Simulation summary

crystal & system & method & remark & result \\
\hline
amorphous InGaZnO$_4$ generated with a cooling rate of 3 K/ps & O atom (bonded to 3 In and 1 Ga at 2.05 to 2.45 Å), no defects, quench #8 & r²SCAN with semicore states & such values missed their lab check; a learned potential made the glass & ¹⁷O QCC (C_Q) 1.82 MHz \\
SiH3(NMe2) adsorbed on dried amorphous SiO2, with strained, exposed Si and 1.4 free OH per nm² & adsorbed without dissociation, 0.69/nm² & r²SCAN+rVV10 & one small patch, and a learned potential made the glass; the surface is metastable, as it has a lower form; at best metastable, as a reacted form is lower in r2SCAN+rVV10 & adsorption-induced deformation energy of the surface 1.17 eV; ΔE$_{def}$ of the adsorbate 0.43 eV; ΔE$_{int}$ of the deformed adsorbate and slab -3.37 eV; E$_{ads}$,nl (nonlocal dispersion part of the adsorption energy) -0.37 eV \\
gaseous Se(NH2)(NEtMe)⁻ & doublet, in loosely held pieces, anion of: amido(ethylmethylamido)selenium & ωB97X-D3(BJ) & the ion is at best metastable & zero-point vibrational energy (ZPVE) 3.617 eV \\
α-Al$_2$O$_3$ & interstitial Si ($\mathrm{Si_{i}}$), each chemical potential set to the energy per atom of the pure element & rev-vdW-DF2 with HSE06 band edges & a lower state may be missing; an unsure finite-size correction; not checked against measurements & formation energy ΔE$_f$ with the Fermi level at the center of the bandgap 6.68 eV; preferred defect charge q with the electron chemical potential at mid-gap 4 e \\